interstitial O atom in the vicinity of the SiO2/Si3N4 interface, 5.8 Å into the amorphous SiO2 from interface 1, bonded to 1 O + 1 Si at charge 0, bonded to 2 Si at charge -2 | TASK (remark: one site in one model; shallow levels aren't counted; the defect moves or rebonds away from this site; its depth differs with its charge) | Fermi-level-independent charge state in the band gap of amorphous Si3N4: -2 e